Simulation summary

| Formula | Symmetry | Case | Method | Remark | Result |
|---|---|---|---|---|---|
| gas-phase electron–XeF₄ collision process yielding the XeF₃⁺ fragment ion, a neutral F atom and 2 free electrons | - | - | CCSD(T)//ωB97X-D3(BJ) | not checked against measurements | thermochemical threshold at 0 K 13.01 eV |
| amorphous GaZnO_x (Ga/Zn = 5/1) | - | O atom (bonded to 2 Ga; 3.14 Å from the defect) at an O vacancy holding one H (charge -1; as H on metal; the missing O was bonded to 3 Ga; nearest metals Ga at 1.5 Å, Ga at 1.7 Å, Ga at 1.9 Å, Ga at 3.3 Å and Ga at 3.5 Å) | DFT-r2SCAN | such values missed their lab check; a learned potential made the glass; metals trap two of the electrons, and in HSE06 such forms are almost never as stable as charge +1; the sign means little, as η is near 1 | ¹⁷O C_Q -5.08 MHz; EFG asymmetry parameter η 0.91 |
| oxygen-for-tellurium substitution paired with a neighbouring tellurium vacancy within the same tellurium sublayer of free-standing 1L 2H-MoTe₂ | - | - | rev-vdW-DF2 | a lower bound, as the guest's own compounds aren't counted; not checked against measurements | ΔEf, neutral charge state, Mo-rich, O supplied by O₂ gas -0.15 eV; ΔEf, neutral charge state, Te-rich, O supplied by O₂ gas 0.38 eV |
| θ-Al2O3 | C2/m | F on O's site next to a vacancy of O, in its lowest form at each charge | DD-r2SCAN | not checked against measurements | charge-state -1 relaxation volume, Fermi level pinned to the valence band edge 2.8 Å3; relaxation volume in charge state -1 with the Fermi level at the conduction band minimum -4.5 Å3; linear strain dependence of the formation energy under in-plane biaxial tension on (001), defect charge -1, Fermi level pinned at the valence band edge -124 meV/%; formation energy strain slope, uniaxial tension ∥ [100], q = -1, EF − E_VBM = 0 -17 meV/% |
| the reaction Cu(cod)* → Cu(cyclo[CH2CH2CHCHCH2CHCHCH])* + H* on Cu(111) | - | cod: 1,5-cyclooctadiene | harmonic transition-state theory on optB88-vdW//rev-vdW-DF2 | the same calculation in rev-vdW-DF2 missed its lab check on barriers; the barrier may be too low, as DFT didn't follow the whole path | log10 of the rate constant of the forward reaction in s⁻¹ at 200 °C -0.4; log10 of the rate constant of the forward reaction in s⁻¹ at 300 °C 1.9; log10 of the rate constant of the forward reaction in s⁻¹ at 400 °C 3.6; log10 of the site-normalized backward rate constant in s⁻¹ at unit coverages, 300 °C 8.5 |
| amorphous InGaZnO₄ | - | O atom (bonded to 3 Ga; 2.76 Å from the defect) at an O vacancy holding one H (charge -1; as H on metal; the missing O was bonded to 1 In and 2 Ga; nearest metals Ga at 1.5 Å, Zn at 1.6 Å, Zn at 2.3 Å, Ga at 2.5 Å and Ga at 3.0 Å) | LAK on r2SCAN geometries | such values missed their lab check; a learned potential made the glass; metals trap two of the electrons, and in HSE06 such forms are almost never as stable as charge +1 | ¹⁷O C_Q 4.70 MHz |
| amorphous In-Zn oxide (In:Zn = 1:2) | - | In atom (with a share of the trapped electrons; neighbours O at 2.07, 2.11, 2.26 and 2.33 Å; nearest metal In at 3.05 Å; 2.78 Å from the defect) at interstitial H (charge -1; as a hydroxyl; nearest metals Zn at 2.4 Å, Zn at 2.5 Å, In at 2.6 Å, In at 2.6 Å and In at 2.8 Å) | LAK on r2SCAN geometries | such values missed their lab check, which had only other elements; a learned potential made the glass; it may ionize in a larger cell; metals trap two of the electrons, and in HSE06 such forms are almost never as stable as charge +1; includes a lasting rearrangement of the glass; the sign means little, as η is near 1 | indium-115 quadrupolar coupling C_Q 225 MHz; EFG asymmetry parameter η 0.88 |
| the reaction Al(C2H5)(hfac)* → Al(hfac)* + C2H5* on Al-terminated θ-CuAl2(001) | - | hfac: hexafluoroacetylacetonate | harmonic transition-state theory on RPBE//rev-vdW-DF2 | - | log10 of the rate constant of the forward reaction in s⁻¹ at 200 °C 1.3; log10 of the rate constant of the forward reaction in s⁻¹ at 300 °C 3.3; log10 of the rate constant of the forward reaction in s⁻¹ at 400 °C 4.7; log10 of the site-normalized backward rate constant in s⁻¹ at unit coverages, 300 °C 11.1 |